Formula, Symmetry, System, Functional, Remark, Result
4H-SiC, -, "vacancy on the C sublattice, 4H, hexagonal carbon site, +2 charge state, electron-phonon scattering neglected, isotropic average", PBEsol (partly with r²SCAN force constants) + T-matrix and Boltzmann transport, "the same calculation in r2SCAN missed its lab check on dopants that give free carriers; the defect's scattering is probably a little low; rough, as it's largely extrapolated to long waves; from a small supercell, whose images affect the defect strongly; a lower structure may have been missed; this charge state may not be the stable one", lattice thermal conductivity at 300 K (1e21 defects/cm³) 67.0 W/(m K)
C, Fd-3m, "substitutional Zn (Zn_C), q = -2, without phonon-carrier scattering", r²SCAN + T-matrix and Boltzmann transport, this method missed its lab check on dopants that give free carriers, lattice thermal conductivity at 300 K (1e17 defects/cm³) 2320 W/(m K); lattice thermal conductivity at 300 K (1e18 defects/cm³) 2160 W/(m K); lattice thermal conductivity at 300 K (1e19 defects/cm³) 1500 W/(m K); lattice thermal conductivity at 300 K (1e20 defects/cm³) 562 W/(m K)
ZnInGaO4 (zinc indium gallium oxide), R3m, "Li-on-Zn substitution (Li_Zn), ordered structure, -1 charge state, defect concentration 1×10²⁰ cm⁻³, electron-phonon scattering neglected", PBEsol (partly with r²SCAN force constants) + T-matrix and Boltzmann transport, "the same calculation in r2SCAN missed its lab check on dopants that give free carriers; the defect's scattering is probably a little low; the real, disordered material conducts heat much less well", lattice thermal conductivity at 300 K (perpendicular to c) 22.7 W/(m K); lattice thermal conductivity at 300 K (along c) 17.5 W/(m K)
wurtzite AlN, P63mc, "vanadium-on-Al substitution, neutral defect with 2 unpaired electrons, concentration 1 × 10²⁰ cm⁻³, directionally averaged", HSE06 (partly with r²SCAN force constants) + T-matrix and Boltzmann transport, the same calculation in r2SCAN missed its lab check; leaves out scattering by the defect's spin or reorientation, lattice thermal conductivity at 300 K (free paths limited by boundaries to 20 nm) 31.2 W/(m K); lattice thermal conductivity at 300 K (free paths limited by boundaries to 100 nm) 68.8 W/(m K); lattice thermal conductivity at 300 K (free paths limited by boundaries to 1000 nm) 121 W/(m K)
sapphire (Al2O3), -, "Au-on-Al substitution (Au_Al), 1E20 defects/cm3 of charge -2, Au relaxes away from the ideal site, phonon scattering by carriers not included", HSE06 (partly with r²SCAN force constants) + T-matrix and Boltzmann transport, the same calculation in r2SCAN missed its lab check on dopants that give free carriers; the defect's scattering is probably a little low, lattice thermal conductivity at 300 K (perpendicular to c) 22.9 W/(m K); lattice thermal conductivity at 300 K (along c) 24.3 W/(m K)